First-principles data

PET-OMAD-S (machine-learned potential) run on K2ZrTiO6 (No. 8), -0.8% uniaxial strain along [100] finished: E_strained − E_unstrained = 0.259 meV/atom, tension-positive uniaxial stress = -0.781 GPa
PET-MAD-S 1.6 (machine-learned potential) run on HfPd9Ga2 (No. 123) finished: formation energy from the elements = -0.63 eV atom⁻¹